Calculated properties

| formula | space group | method | result |
|---|---|---|---|
| Na2AgNdI6 | No. 146 | r²SCAN+rVV10 | m_e* in the ab plane 1.3 m0; electron effective mass along [001] 6.5 m0 |
| Ca2BiRhO6 | No. 14 | DFT-r2SCAN | b-axis electron effective mass 2.6 m0; electron effective mass in a direction tilted 3 degrees from the a axis 3.2 m0; m_e* at 3° from the ab-plane normal 4.8 m0 |
| Ag2TiI6O18 | No. 148 | DFT-r2SCAN | m_e* in the ab plane 1.9 m0; electron effective mass along [001] 4.0 m0 |
| Cs2KTaTe4 | No. 121 | r²SCAN+rVV10 | m_e* in the ab plane 0.79 m0; electron effective mass along [001] 1.1 m0 |
| LaCeGeCl2 | No. 156 | r²SCAN+rVV10 | m_e* in the ab plane 0.39 m0; electron effective mass along [001] 0.69 m0 |
| K2Ge(IO3)6 | R-3 | DFT-r2SCAN | m_e* in the ab plane 1.2 m0; electron effective mass along [001] 1.5 m0 |
| BaMnBr4 | I41/amd | r²SCAN+U+rVV10 | m_e* in the ab plane 1.7 m0; electron effective mass along [001] 1.4 m0 |
| Rb3AsO3S | P21/m | DFT-r2SCAN | electron m* at 9° relative to [10−1] 0.37 m0; b-axis electron effective mass 0.49 m0; electron m* at 9° relative to [101] 0.51 m0 |
| Sr5TaN5 | No. 57 | DFT-r2SCAN | b-axis electron effective mass 0.36 m0; electron effective mass along [001] 0.43 m0; a-axis electron effective mass 0.46 m0 |
| SrZnNi2F8 | No. 65 | r²SCAN+U | b-axis electron effective mass 36 m0; a-axis electron effective mass 37 m0 |
| BiAtCl2 | No. 12 | r²SCAN+rVV10 | electron effective mass m* along a direction tilted 11° from the reciprocal axis a* 0.39 m0; b-axis electron effective mass 0.46 m0; electron effective mass at 11° from the c axis 1.5 m0 |
| (C4H6O6)(C4H4N2) | No. 1 | r²SCAN+rVV10 | electron effective mass in a direction tilted 8 degrees from the a axis 4.1 m0; b-axis electron effective mass 4.6 m0 |
| Cs2Ge4O7 | No. 164 | DFT-r2SCAN | m_e* in the ab plane 0.60 m0; electron effective mass along [001] 1.9 m0 |
| Cs2NaC6N9 | No. 176 | DFT-r2SCAN | m_e* in the ab plane 0.80 m0; electron effective mass along [001] 0.88 m0 |
| Ca3Co3(AsO4)4 | No. 14 | r²SCAN+U | b-axis electron effective mass 3.2 m0; electron effective mass m* along a direction tilted 6° from the reciprocal axis a* 3.3 m0; electron effective mass at 6° from the c axis 5.4 m0 |
| Ba4SrF10 | I4/m | DFT-r2SCAN | m_e* in the ab plane 0.53 m0; electron effective mass along [001] 0.52 m0 |
| BaPdRhO6 | No. 149 | DFT-r2SCAN | m_e* in the ab plane 9.3 m0 |
| BaPd(IO3)4 | No. 1 | DFT-r2SCAN | electron effective mass at 4° from the c axis 2.3 m0; electron m* at 17° relative to [110] 12 m0; electron m* at 13° relative to [1−10] 31 m0 |
| LiSbSiO5 | No. 15 | DFT-r2SCAN | electron effective mass m* along a direction tilted 3° from the reciprocal axis a* 0.39 m0; electron effective mass at 3° from the c axis 0.45 m0; b-axis electron effective mass 0.63 m0 |
| Ba3Sn4P6 | No. 11 | r²SCAN+rVV10 | a-axis electron effective mass 0.17 m0; b-axis electron effective mass 1.2 m0; effective mass of electrons along the ab-plane normal 1.9 m0 |
| BaCaZnBi2 | No. 36 | r²SCAN+rVV10 | a-axis electron effective mass 0.12 m0; electron effective mass along [001] 0.55 m0; b-axis electron effective mass 0.93 m0 |
| LiNpBr5 | No. 15 | r²SCAN+rVV10 | electron effective mass m* along a direction tilted 17° from the reciprocal axis a* 10 m0; b-axis electron effective mass 29 m0; electron effective mass at 17° from the c axis 36 m0 |
| RbNaPoCl6 | No. 149 | r²SCAN+rVV10 | m_e* in the ab plane 2.2 m0; electron effective mass along [001] 1.3 m0 |
| ZnVO3F | No. 11 | DFT-r2SCAN | b-axis electron effective mass 3.3 m0; electron m* at 2° relative to [10−1] 5.1 m0; electron effective mass along [101] 18 m0 |